Simulation summary

1. monoclinic ordered BiSbSe₁.₅Te₁.₅ in #6, two-dimensional (2D) nanosheet, layer count 2: PBEsol+D3(BJ) (remark: doubtful) VBM depth below vacuum 5.42 eV
2. TiPtSi in F-43m, (110) surface, 8.3 Å film: DFT-PBE (remark: doubtful: the gap is so narrow that the bands may be crossed or inverted) calculated minimum direct band gap 0.131 eV
3. orthorhombic ordered BaGe₀.₅Si₀.₅ in #38: MACE-MPA-0 (machine-learned potential) softest optical mode frequency at q = 0 (negative if unstable) 65.56 cm^-1
4. 2H-NbS₂ in #194, two-dimensional (2D) nanosheet, layer number N = 1: PBE+D3(BJ) cleavage energy 0.52 J m⁻²
5. rhombohedral GeSb₂Te₄ in #160, two-dimensional (2D) nanosheet, layer count 2: rev-vdW-DF2 (remark: doubtful) work function Φ 4.41 eV
6. L11 PtCu in R-3m: PET-OMAD-S (machine-learned potential) formation energy per atom -0.16 eV/atom
7. rhombohedral ordered Zr₀.₅Ti₀.₅C(112̄0) in #166, 4.8 Å thick: DFT (LDA) density of states within about 0.2 eV of the Fermi energy 0.530 states/eV per atom
8. tetragonal ordered Ba₀.₅Ca₀.₅Hf₀.₅Ti₀.₅O₃ in #82: MACE-MPA-0 (machine-learned potential) mean atomic volume 13.2 Å³ per atom